According to r2SCAN meta-GGA, an In atom (bonded to 5 O; 2.57 Å from the defect) at interstitial H (charge +1; as a hydroxyl; nearest metals Ga at 2.4 Å, In at 2.6 Å, Ga at 2.8 Å, Ga at 2.9 Å and Zn at 3.0 Å) in amorphous InGaZnO4 (remark: such values missed their lab check, which had only other elements; a learned potential made the glass; includes a lasting rearrangement of the glass) has a C_Q (e²qQ/h) of ¹¹⁵In of -278 MHz and a quadrupolar asymmetry of 0.57. At the r²SCAN+rVV10 level, vacancy-compensated Al-doped Pca2₁ HfO₂, Al on 6.25% of cation sites and vacancies on 1.56% of O sites ((001) film at -3% biaxial strain, one quasi-random Hf30Al2O63 cell, uniform polarization reversal through the tetragonal structure) (remark: this method missed its lab check; real films switch at far lower fields) shows a forward intrinsic coercive field (maximum-slope estimate from the switching path) of 15.5 MV/cm and an intrinsic coercive field from the maximum slope of the switching path, backward of 14.8 MV/cm.